rhombohedral MgZnTeSe in R3m by HSE06+D3 → magnetic moment 0.00 μB/atom
Cu32MgHg15O64 in I-4 by PBEsol → magnetic moment 0.00 μB/atom
monoclinic CrIr5 in C2/m by r2SCAN → magnetic moment 0.00 μB/atom
orthorhombic BaMg4Ga2 in Cmmm by r2SCAN → magnetic moment 0.00 μB/atom
tetragonal In4SbSe3 in I4/mmm by r²SCAN+rVV10 → magnetic moment 0.00 μB/atom
orthorhombic LaZrPt in Pnma by r2SCAN → magnetic moment 0.00 μB/atom
Chevrel-phase SmMo6S8 by r2SCAN (remark: 4f moments left out) → magnetic moment 0.00 μB/atom
tetragonal PuPd8 in I4/mmm by r2SCAN (remark: the magnetic order is undecided) → magnetic moment 0.00 μB/atom
Y3Au4Si4 in Immm by r2SCAN → magnetic moment 0.00 μB/atom
orthorhombic GdInO3 (gadolinium indate) in Ibca by r2SCAN → magnetic moment 0.00 μB/atom
orthorhombic Ba16ZnSc7Mo8O48 in Fmmm by r²SCAN+U (remark: the magnetic order is undecided) → magnetic moment 0.04 μB/atom
orthorhombic Ba3ZnGe2 in Pnma by r2SCAN → magnetic moment 0.00 μB/atom
triclinic Tl4Mo5O17 in P-1 by r2SCAN → magnetic moment 0.00 μB/atom
tetragonal Zr2TaC3 in I4/mmm by r2SCAN → magnetic moment 0.00 μB/atom
tetragonal Ba4HfTi3O12 in I4mm by r2SCAN → magnetic moment 0.00 μB/atom
monoclinic GaSb(BO3)2 in C2 by HSE06 → magnetic moment 0.00 μB/atom
L21 Ni2NbAl by r2SCAN → magnetic moment 0.00 μB/atom
Pd5AlP in P4/mmm by r2SCAN → magnetic moment 0.00 μB/atom
Ho4RhGa12 in Im-3m by r2SCAN (remark: 4f moments left out) → magnetic moment 0.00 μB/atom
orthorhombic Ca2Mg3Ag9 in C222 by r2SCAN → magnetic moment 0.00 μB/atom
monoclinic BaSb2O4 in C2/m by r²SCAN+rVV10 → magnetic moment 0.00 μB/atom
TlBS2 in R-3m by r2SCAN → magnetic moment 0.00 μB/atom
orthorhombic ErPdGa in Pnma by r2SCAN (remark: 4f moments left out) → magnetic moment 0.00 μB/atom
orthorhombic MgAg5Hg2 in Pbam by BEEF-vdW → magnetic moment 0.00 μB/atom